monoclinic HfO₂ (1̄11) surface after fluorination (18.3 × 10¹⁴ F atoms/cm²), C atom (bonded to 3 H and N; one of 3 alike) of intact adsorbed NMe3, surface coverage 0.76 nm⁻² / HSE06 ΔSCF on r2SCAN+rVV10 geometries (remark: not checked against measurements; the surface is metastable, as it has a lower form; a bond of the surface opens) / core-level C 1s binding-energy shift (relative to C bonded to 3 H and N in gaseous NMe3): 0.84 eV
α-cristobalite SiO₂ (101) with silanol number α_OH = 4.9 nm⁻² (single silanols), C atom (in C2CoNO3; bonded to O and Co; one of 2 alike) of the adsorbed product of the step Co(CO)3(NO) → Co(CO)2(NO)* + CO, surface coverage 0.61 nm⁻² / HSE06 ΔSCF on r2SCAN+rVV10 geometries (remark: not checked against measurements; the product may have lower forms) / C 1s core-electron binding energy shift (ΔCEBE) relative to the C with bonded neighbours O and Co in Co(CO)₃(NO) vapour: -0.98 eV